## Mo thermal ALD on Mo(110) with MoF6 as the precursor and NH3 as the co-reactant, doses: 10 Pa for 2 s then 100 Pa for 10 s, with 5 s purges
a mean-field microkinetic model on RPBE//rev-vdW-DF2 (worse than guessing on published processes) results
remark: this model missed its lab check; etching; that may be false, as this functional puts deposition too far uphill; etching may be this functional's error
net Mo growth per cycle (400 °C): -0.73 atoms/nm²

## thermal ALD process for Mo3Si with MoF6 as the first precursor and SiH3CH3 as the second reactant on Si-terminated Mo3Si(110), doses: 10 Pa for 2 s then 100 Pa for 10 s, with 5 s purges
a mean-field microkinetic model on optB88-vdW//rev-vdW-DF2 (worse than guessing on published processes) results
remark: this model missed its lab check; saturation is unsure, as dense layers rebuild the surface; no growth of Mo3Si, with solid C favoured; that may be false, as this functional puts deposition too far uphill; not yet steady
net Mo growth per cycle (200 °C): 0.00 atoms/nm²
net Si growth per cycle (200 °C): 0.018 atoms/nm²

## thermally activated (plasma-free) ALD of MoSi2 on tetragonal MoSi2(112) with Si termination, half-cycles in the order MoBr4, Si3H8, doses: 10 Pa for 2 s then 100 Pa for 10 s, with 5 s purges
a mean-field microkinetic model on optB88-vdW//rev-vdW-DF2 (worse than guessing on published processes) results
remark: this model missed its lab check; growth from the precursor alone may be false; some by-products' volatility is assumed; saturation is unsure, as dense layers rebuild the surface; no growth of MoSi2, with solid MoBr2 favoured; that may be false, as this functional puts deposition too far uphill; not yet steady
net Mo growth per cycle (200 °C): 0.022 atoms/nm²
net Si growth per cycle (200 °C): 0.00 atoms/nm²